PBEsol run on YGaAlN3 [Cm], +1.5% uniaxial strain along [100] finished: calculated lowest direct band-gap energy E_dir = 2.448 eV